{"compound": "an isolated pair of neutral Co and Pb atoms", "system": "lowest electronic state found, head-on collision, by centre-of-mass energy", "method": "scalar-relativistic LDA", "remark": "not checked against measurements", "distance of closest approach at 300 eV [angstrom]": 0.895, "distance of closest approach at 1000 eV [angstrom]": 0.663, "distance of closest approach at 3000 eV [angstrom]": 0.4857}
{"compound": "gaseous CHBrI", "system": "name: bromoiodomethyl radical", "method": "ωB97X-D3(BJ)", "Hirshfeld partial charge on carbon [e]": -0.13, "Hirshfeld partial charge on hydrogen [e]": 0.06, "Hirshfeld partial charge on bromine [e]": 0.01, "Hirshfeld partial charge on iodine [e]": 0.05, "Hirshfeld atomic spin population of carbon": 0.66, "Hirshfeld atomic spin population of hydrogen": 0.04}
{"compound": "gas-phase reaction NbF2Cl3⁻ → NbF2Cl2 + Cl⁻", "method": "ωB97M-V//ωB97X-D3(BJ)", "remark": "not checked against measurements", "dissociation energy (T = 0 K) [eV]": 2.75}
{"compound": "amorphous In-Zn-O with In:Zn = 1:2", "system": "O atom (bonded to 1 In and 3 Zn; 3.33 Å from the defect) at an O vacancy holding two H (charge +2; as one H on metal and a hydroxyl; the missing O was bonded to 2 In and 2 Zn; nearest metals Zn at 1.9 Å, In at 2.0 Å, In at 2.3 Å, Zn at 3.0 Å and Zn at 3.5 Å)", "method": "DFT (r2SCAN)", "remark": "not checked against measurements; a learned potential made the glass; without the cell's charged background, about 0.2 eV higher per unit of positive charge; with the core hole its sign may differ", "ΔEB(O 1s, initial state) with respect to the pristine-film O average [eV]": 0.27, "initial-state oxygen 1s core-electron binding energy minus that of the same atom without the defect [eV]": 0.17}